DFT results

DFT-LDA run on Rh (Fm-3m) finished: density of states within about 0.2 eV of the Fermi level = 1.391 states/eV per atom, mean Fermi velocity = 5.838 10⁵ m/s
DFT (PBEsol) run on orthorhombic Pb₂SbVO₆ (Pmm2, No. 25), +0.5% [010] uniaxial strain finished: density of states within about 0.2 eV of the Fermi level = 0.306 states/eV per atom, spin polarisation near the Fermi level = 81.17 %, largest spin moment on one atom = 1.135 μB, energy relative to the unstrained cell = 0.150 meV/atom, uniaxial stress, positive in tension = 0.810 GPa
LAK run on tetragonal RuCo₂Ni (P4/mmm, No. 123) finished: density of states within about 0.2 eV of the Fermi level = 0.765 states/eV per atom, mean Fermi velocity = 3.879 10⁵ m/s, spin polarisation near the Fermi level = -45.93 %, largest spin moment on one atom = 2.026 μB
DFT (PBEsol) run on LuRu2Si2 (I4/mmm), on the lattice of LaRu2Si2 finished: density of states within about 0.2 eV of the Fermi level = 0.528 states/eV per atom, Drude plasma energy (mean over directions) = 4.420 eV, Drude plasma energy (in the basal plane) = 4.012 eV, Drude plasma energy (along c) = 5.140 eV, resistivity times mean free path, ρλ (mean over directions) = 13.85 10⁻¹⁶ Ω m², resistivity times mean free path, ρλ (in the basal plane) = 16.57 10⁻¹⁶ Ω m²
r2SCAN meta-GGA run on hcp Os finished: density of states within about 0.2 eV of the Fermi level = 0.570 states/eV per atom, mean Fermi velocity = 8.217 10⁵ m/s, melting point = 3069 K [lab value: melting point = 3318 K (hexagonal)]
DFT-LDA run on tetragonal FePt₂Ni₅ (P4/mmm, No. 123), biaxially strained by +1.5% in the (001) plane, cell otherwise fixed finished: density of states within about 0.2 eV of the Fermi level = 1.350 states/eV per atom, spin polarisation near the Fermi level = -55.90 %, largest spin moment on one atom = 2.928 μB
DFT (PBE) run on PtNiSi2 (Pmn21), +0.75% uniaxial strain along [010] finished: density of states within about 0.2 eV of the Fermi level = 0.300 states/eV per atom, energy relative to the unstrained cell = 0.354 meV/atom, uniaxial stress, positive in tension = 1.168 GPa
r2SCAN meta-GGA run on cubic Mg₂Cd (Fm3̄m, No. 225), using the Mg₂Sn cell parameters finished: density of states within about 0.2 eV of the Fermi level = 0.479 states/eV per atom, mean Fermi velocity = 9.701 10⁵ m/s